DFT results

We ran SCAN+rVV10 on AuInSn (P4_2/mmc) and found that its formation energy is -0.28 eV per atom.

We ran BLYP on CuInY2 (P4/mmm) (remark: doubtful: it includes the strain energy of another functional's geometry) and found that its formation energy is -0.36 eV per atom.

We ran r²SCAN on AgGe2Zr (P4/nmm) and found that its formation energy is -0.39 eV per atom.

When Mg2InN (P63/mmc) is calculated with LDA (remark: doubtful: it includes the strain energy of another functional's geometry), the formation energy is -0.63 eV per atom.

We ran LDA on Br2Cs2I4MnSr (I4/mmm) (remark: doubtful: it includes the strain energy of another functional's geometry) and found that its formation energy is -1.55 eV per atom.

We ran r2SCAN+D3(BJ)-ATM on AuInS2 (Pmn2_1) and found that its formation energy is -0.42 eV per atom.

We ran r²SCAN on Cd4PbS3Se2 (C2/m) and found that its formation energy is -0.70 eV per atom.

When TaW2 (Cmmm) is calculated with BLYP (remark: doubtful: it includes the strain energy of another functional's geometry), the formation energy is -0.07 eV per atom.

When Ag2Al (P-62m) is calculated with optB88-vdW, the formation energy is -0.06 eV per atom.

When Mg4O2S3Sr (Cm) is calculated with r²SCAN, the formation energy is -2.07 eV per atom.

When LiSScSe (R3m) is calculated with LAK, the formation energy is -1.86 eV per atom.

We ran HSE06 on Mg4IrAgSn2 (P-6m2) (remark: doubtful: it includes the strain energy of another functional's geometry) and found that its formation energy is -0.30 eV per atom.

When half-Heusler GePdTi is calculated with PBEsol, the formation energy is -0.67 eV per atom.

When Ca2La2Zn (Cmcm) is calculated with optB88-vdW, the formation energy is -0.10 eV per atom.

When LaN (Fm-3m) is measured, the formation enthalpy is -72 kcal/mol (298 K). When LaN (P6_3/mmc) is calculated with optB88-vdW, the formation energy is -1.50 eV per atom.

We ran LDA on TaWN2 (Cmc21) and found that its formation energy is -1.06 eV per atom.

When C3Ge3Si2 (Fmm2) is calculated with r²SCAN, the formation energy is 0.28 eV per atom.

We ran r²SCAN on C3TiZr2 (I4/mmm) and found that its formation energy is -0.98 eV per atom.

We ran RPA@r2SCAN on cubic perovskite BaNbO3 (Pm-3m) (remark: doubtful: it includes the strain energy of another functional's geometry) and found that its formation energy is -3.06 eV per atom.

We ran mBEEF on CdH5Rb3 (I4/mcm) and found that its formation energy is -0.27 eV per atom.

We ran PBEsol on AgF3Mg (R-3) and found that its formation energy is -2.43 eV per atom.

We ran PBEsol on Cl6Cs2IrTl (Fm-3m) and found that its formation energy is -1.28 eV per atom.

When CsLiSnBr6 (P312) is calculated with r²SCAN, the formation energy is -1.40 eV per atom.

When Ca2IrN2Rh (Pmmm) is calculated with vdW-DF, the formation energy is -0.89 eV per atom.

When MoSi4TiV2 (Pm) is calculated with MACE-MPA-0 (machine-learned potential), the formation energy is -0.47 eV per atom.

When CuLa (P6_3/mmc) is calculated with rSCAN, the formation energy is -0.07 eV per atom.

When Ru2Mo3N5 (P-6m2) is calculated with r²SCAN, the formation energy is 0.01 eV per atom.

We ran LDA on Mo3Rh2Pt (P3m1) and found that its formation energy is -0.04 eV per atom.

When Mg5Se4Te (R3m) is calculated with r²SCAN, the formation energy is -1.37 eV per atom.

When BeMg3N2O (P4/mmm) is calculated with SevenNet-0 (machine-learned potential), the formation energy is -1.35 eV per atom.

We ran HSE06 on MgSn8 (I4/mmm) and found that its formation energy is 0.12 eV per atom.

We ran HSE06 on Ge5Pb (P3m1) (remark: doubtful: it includes the strain energy of another functional's geometry) and found that its formation energy is 0.15 eV per atom.